First-principles data

V_In× (3-fold site) in BaPtIn5 [#123] (28-site supercell) was studied in HSE06, where its density of states within about 0.4 eV of the Fermi level equals 0.360 states/eV per atom.
ZrNbCu2Si4 [#99] was studied in TM, where its density of states within about 0.4 eV of the Fermi level equals 0.218 states/eV per atom.
Cs_Ba (11-fold site) in orthorhombic BaSi2 (Cs doping level: 12.5%) was studied in MS0, where its calculated widest gap near the Fermi level equals 1.307 eV and its calculated gap between filled and empty levels equals 0.000 eV. As measured, undoped BaSi2 (orthorhombic, BaSi2 type, Pnma) has a band gap of 1.3 eV (300 K, indirect; one of two listed values).
Zr_Ta in Ta2AlC MAX phase [#194] (Zr doping level: 25%) was studied in WC, where its density of states within about 0.4 eV of the Fermi level equals 0.335 states/eV per atom.
Within r²SCAN, Ni2ZnSn4 [#12] is found to have a lattice constant a of 7.390 Å, a lattice constant b of 4.274 Å, a lattice constant c of 8.955 Å, a density of 8.028 g/cm³, a mean distance to the nearest neighbour of 2.592 Å and a mean distance from Sn to its 4 nearest neighbours of 2.685 Å.
Ti2CoCu2 [#139] was studied in MACE-MPA-0 (machine-learned potential), where its volume equals 13.5 Å³ per atom.
Within HSE06, As_Se (site 2 of 4) in CdZn5S2Se4 [#1] (1-in-8 replacement) (remark: doubtful: it includes the strain energy of another functional's geometry) is found to have a substitution energy of 2.42 eV.
Within GGA-PBEsol, P_i× in Al2NP [#115] (vs. pure elements, 32 atoms/cell) is found to have a formation energy of 1.68 eV.
A sheet of InGa3Se3S [Pm] (1 layer) was studied in LDA, where its electron effective mass equals 0.18 electron masses.
Within r²SCAN, the (110) surface of VNi2Al3 [P4/mmm] (5.9 Å film) (remark: doubtful) is found to have a work function of 4.54 eV.
Within HSE06, Te_Li× in LiNbTe2 [#194] (32-site supercell) (remark: doubtful) is found to have a net spin moment of the cell of 1 μB and a largest spin moment on one atom of 0.310 μB.
Within r²SCAN, the (100) face of ZrCoGe [#129] (5.7 Å thick layer) is found to have a calculated band gap of 0.00 eV.
Within HISS+SOC, BaSrSi [Pnma] is found to have a calculated band gap of 0.50 eV.
Within r²SCAN, the (100) face of Hg2SnSiAs4 [#82] (15.0 Å thick layer) is found to have a surface energy of 0.57 J/m².
Rh4Co [#87] was studied in GGA-PBEsol, where its lowest optical phonon at the zone centre (negative if imaginary) equals 167.0 cm⁻¹.
Within HSE06, the (100) face of LaPd6Te2 [#107] (6.2 Å thick layer) is found to have a work function of 4.23 eV.
LaNdAl2O2Se4 [#8] was studied in GGA-PBEsol, where its calculated band gap equals 0.00 eV.
Within PET-MAD-S 1.6 (machine-learned potential), C_N× (site 2 of 3) in Hf2Zr4CN5 [#47] (vs. pure elements, 48 atoms/cell) is found to have a formation energy of 1.49 eV.
The (100) face of BaRu2BP [#107] (4.0 Å thick layer) was studied in TM, where its work function equals 4.32 eV.
Within HSE06, Si_Ge (next to 1 Ge, 3 Pd and 5 Zr) in Zr2PdGe2 [#12] (1-in-12 replacement) is found to have a substitution energy of -0.41 eV.
Within LDA, TaNbCo2 [#11] (remark: doubtful: it includes the strain energy of another functional's geometry) is found to have a formation energy of -0.24 eV per atom.
Within GGA-PBEsol, Bi_Ga in NaCl-type GaTe (1-in-27 replacement) (remark: doubtful) is found to have a substitution energy of 0.56 eV.
Au_Cu in Mg2NiCu [#225] (1-in-8 replacement) was studied in GGA-PBEsol, where its substitution energy equals -1.01 eV.
Within PET-OMat-S (machine-learned potential), Si substituting for In in BaInSnH [P3m1] (1 in 9) is found to have a substitution energy of 0.57 eV.
As substituting for Ge in TaNbGe [Pnma] (1 in 8) was studied in MACE-MPA-0 (machine-learned potential), where its substitution energy equals -0.24 eV.
The (110) surface of IrCoGe2 [P4/mmm] (4.1 Å film) was studied in vdW-DF2, where its density of states within about 0.2 eV of the Fermi level equals 0.962 states/eV per atom, its spin polarisation near the Fermi level equals -43.93 % and its largest spin moment on one atom equals 0.863 μB.
Within r²SCAN, the (10-10) face of MgVN2 [#166] (4.2 Å thick layer) is found to have a mean distance to the nearest neighbour of 1.894 Å, a distance between the film's outermost nuclei of 3.321 Å and a shortest distance between two atoms of 1.747 Å.
Hf_Zn in spinel ZnGa2O4 (Hf doping level: 12.5%) was studied in r²SCAN, where its lattice constant a equals 8.413 Å, its mean distance from the doped site to its 4 nearest neighbours equals 1.960 Å and its change in volume per atom equals 3.081 %.
CsCd2BO3Cl2 [#155] was studied in SevenNet-l3i5 (machine-learned potential), where its elastic constant C44 equals 4.88 GPa, its highest zone-centre vibration of the computed cell equals 1171 cm⁻¹, its Poisson's ratio (Hill average) equals 0.323, its longitudinal speed of sound in a polycrystal equals 3.175 km/s, its transverse speed of sound in a polycrystal equals 1.624 km/s and its elastic Debye temperature equals 177.3 K.
Within SevenNet-l3i5 (machine-learned potential), CsAg2BrCl2 [#63] is found to have a volume of 34.6 Å³ per atom.
Within rMS-RPBEl, Bi_Mn in L12 MnPt3 (1-in-8 replacement) is found to have a spin polarisation near the Fermi level of 23.02 %, a net spin moment of the cell of 30.73 μB and a largest spin moment on one atom of 3.982 μB.
Within GGA-PBEsol, the (10-10) face of NbIrIn [#189] (6.7 Å thick layer) is found to have a work function of 4.43 eV.